DFT results

At the PBEsol, with HSE06's band energies level, chalcopyrite GaInP2 (I-42d, #122) (carriers: holes) shows a hole mobility along the highest-mobility axis (full matrix elements) of 240 cm²/Vs, a μ_h ⊥ c (tetragonal, trigonal or hexagonal) of 220 cm²/Vs, a c-axis hole mobility (tetragonal, trigonal or hexagonal crystal) of 240 cm²/Vs, a hole mobility weighted by the density-of-states effective mass to the power 3/2 of 160 cm²/Vs, a hole momentum relaxation time of 70 fs and a magnitude of the thermoelectric power α for hole doping of 10¹⁸ cm⁻³ within that model of 430 μV/K.

At the PBEsol, with HSE06's band energies level, InTe (P63/mmc) (carriers: holes) shows a hole mobility along the highest-mobility axis (full matrix elements) of 370 cm²/Vs, a μ_h ⊥ c (tetragonal, trigonal or hexagonal) of 100 cm²/Vs, a c-axis hole mobility (tetragonal, trigonal or hexagonal crystal) of 370 cm²/Vs, a hole mobility weighted by the density-of-states effective mass to the power 3/2 of 43 cm²/Vs, a hole momentum relaxation time of 35 fs and a magnitude of the thermoelectric power α for hole doping of 10¹⁸ cm⁻³ within that model of 340 μV/K.

At the PBEsol, with HSE06's band energies level, TiOS (P213) (carriers: holes) shows a hole mobility along the highest-mobility axis (full matrix elements) of 70 cm²/Vs, a hole mobility weighted by the density-of-states effective mass to the power 3/2 of 120 cm²/Vs, a hole momentum relaxation time of 43 fs, a magnitude of the thermoelectric power α for hole doping of 10¹⁸ cm⁻³ within that model of 490 μV/K, an acoustic scattering fraction of the p-type resistivity ρ_ac/ρ (nearest 5%) of 10 % and a hole DOS effective mass from the HSE06 band structure of 1.46 m_0.

At the PBEsol, with HSE06's band energies level, zinc-blende AlP (F-43m, #216) (carriers: holes) shows a hole mobility along the highest-mobility axis (full matrix elements) of 100 cm²/Vs, a hole mobility weighted by the density-of-states effective mass to the power 3/2 of 210 cm²/Vs, a hole momentum relaxation time of 41 fs, a magnitude of the thermoelectric power α for hole doping of 10¹⁸ cm⁻³ within that model of 510 μV/K, an acoustic scattering fraction of the p-type resistivity ρ_ac/ρ (nearest 5%) of 35 % and a hole DOS effective mass from the HSE06 band structure of 1.57 m_0.

According to PBEsol, with HSE06's band energies, PtSnS (P213) (carriers: both) has a hole mobility along the highest-mobility axis (full matrix elements) of 310 cm²/Vs, a hole mobility weighted by the density-of-states effective mass to the power 3/2 of 440 cm²/Vs, a hole momentum relaxation time of 65 fs, a magnitude of the thermoelectric power α for hole doping of 10¹⁸ cm⁻³ within that model of 480 μV/K, an acoustic scattering fraction of the p-type resistivity ρ_ac/ρ (nearest 5%) of 5 % and a hole DOS effective mass from the HSE06 band structure of 1.25 m_0.

At the PBEsol, with HSE06's band energies level, AlGaIn2Te4 (P3m1, #156) (carriers: holes) shows a hole mobility along the highest-mobility axis (full matrix elements) of 290 cm²/Vs, a μ_h ⊥ c (tetragonal, trigonal or hexagonal) of 97 cm²/Vs, a c-axis hole mobility (tetragonal, trigonal or hexagonal crystal) of 290 cm²/Vs, a hole mobility weighted by the density-of-states effective mass to the power 3/2 of 52 cm²/Vs, a hole momentum relaxation time of 32 fs and a magnitude of the thermoelectric power α for hole doping of 10¹⁸ cm⁻³ within that model of 360 μV/K.

According to PBEsol, with HSE06's band energies, WSe2 (R3m, #160) (carriers: holes) has a hole mobility along the highest-mobility axis (full matrix elements) of 500 cm²/Vs, a mobility of holes parallel to the basal plane of 500 cm²/Vs, a c-axis hole mobility (tetragonal, trigonal or hexagonal crystal) of 230 cm²/Vs, a hole mobility weighted by the density-of-states effective mass to the power 3/2 of 230 cm²/Vs, a hole momentum relaxation time of 160 fs and a magnitude of the thermoelectric power α for hole doping of 10¹⁸ cm⁻³ within that model of 410 μV/K.

At the PBEsol, with HSE06's band energies level, Be2TeSe (I-42d, #122) (carriers: holes) shows a hole mobility along the highest-mobility axis (full matrix elements) of 460 cm²/Vs, a μ_h ⊥ c (tetragonal, trigonal or hexagonal) of 430 cm²/Vs, a c-axis hole mobility (tetragonal, trigonal or hexagonal crystal) of 460 cm²/Vs, a hole mobility weighted by the density-of-states effective mass to the power 3/2 of 170 cm²/Vs, a hole momentum relaxation time of 130 fs and a magnitude of the thermoelectric power α for hole doping of 10¹⁸ cm⁻³ within that model of 380 μV/K.

At the PBEsol, with HSE06's band energies level, WS2 (P63/mmc, #194) (carriers: holes) shows a hole mobility along the highest-mobility axis (full matrix elements) of 1500 cm²/Vs, a mobility of holes parallel to the basal plane of 1500 cm²/Vs, a c-axis hole mobility (tetragonal, trigonal or hexagonal crystal) of 640 cm²/Vs, a hole mobility weighted by the density-of-states effective mass to the power 3/2 of 480 cm²/Vs, a hole momentum relaxation time of 370 fs and a magnitude of the thermoelectric power α for hole doping of 10¹⁸ cm⁻³ within that model of 360 μV/K.

According to PBEsol, with HSE06's band energies, Be5Te4S (I-4, #82) (carriers: holes) has a hole mobility along the highest-mobility axis (full matrix elements) of 340 cm²/Vs, a μ_h ⊥ c (tetragonal, trigonal or hexagonal) of 340 cm²/Vs, a c-axis hole mobility (tetragonal, trigonal or hexagonal crystal) of 290 cm²/Vs, a hole mobility weighted by the density-of-states effective mass to the power 3/2 of 120 cm²/Vs, a hole momentum relaxation time of 110 fs and a magnitude of the thermoelectric power α for hole doping of 10¹⁸ cm⁻³ within that model of 370 μV/K.

At the PBEsol, with HSE06's band energies level, BeCd2HgTe4 (P-4m2, #115) (carriers: holes) shows a hole mobility along the highest-mobility axis (full matrix elements) of 370 cm²/Vs, a μ_h ⊥ c (tetragonal, trigonal or hexagonal) of 370 cm²/Vs, a c-axis hole mobility (tetragonal, trigonal or hexagonal crystal) of 210 cm²/Vs, a hole mobility weighted by the density-of-states effective mass to the power 3/2 of 42 cm²/Vs, a hole momentum relaxation time of 55 fs and a magnitude of the thermoelectric power α for hole doping of 10¹⁸ cm⁻³ within that model of 310 μV/K.

At the PBEsol, with HSE06's band energies level, RuBr2 (P-3m1, #164) (carriers: holes) shows a hole mobility along the highest-mobility axis (full matrix elements) of 36 cm²/Vs, a μ_h ⊥ c (tetragonal, trigonal or hexagonal) of 36 cm²/Vs, a c-axis hole mobility (tetragonal, trigonal or hexagonal crystal) of 26 cm²/Vs, a weighted hole mobility μ_w,h of 520 cm²/Vs, a hole momentum relaxation time of 28 fs and a magnitude of the thermoelectric power α for hole doping of 10¹⁸ cm⁻³ within that model of 650 μV/K.